Computed values

Q: What does DFT (r2SCAN) give for tetragonal RhIr3Si2 (space group P-4m2, No. 115)?
A: The formation energy per atom is -0.59 eV/atom.

Task: estimate the DFT (r2SCAN) result for AgSbO3 (space group Pnn2).
Answer: formation energy per atom -1.10 eV/atom

Q: What does r2SCAN+rVV10 give for orthorhombic Pb3Se2S (space group Cmcm, No. 63)?
A: The formation energy per atom is -0.64 eV/atom.

Q: What does r2SCAN+rVV10 give for tetragonal KLa3TeSe2 (space group P4/nmm, No. 129)?
A: The formation energy per atom is -1.76 eV/atom.

Task: estimate the DFT (r2SCAN) result for trigonal KY3Hf4Sb2Te2O24 (space group P-3, No. 147).
Answer: formation energy per atom -2.71 eV/atom

Q: What does DFT (r2SCAN) give for orthorhombic GdBiO3 (space group Ama2, No. 40)?
A: The formation energy per atom is -2.48 eV/atom.

Q: What does DFT (r2SCAN) give for Be4Si3BC3N (space group P3m1)?
A: The formation energy per atom is -0.37 eV/atom.

Task: estimate the r2SCAN+rVV10 result for rhombohedral Sr10Sb2Te7 (space group R-3m, No. 166).
Answer: formation energy per atom -1.78 eV/atom